According to r2SCAN-L, CaIn2GeO6 (space group R-3) (R-3 order with 20% unlike pairs) (remark: doubtful: it includes the strain energy of another functional's geometry) has an E_rel (reference: R-3 ordering, 40% unlike pairs) of -5.841 meV atom⁻¹.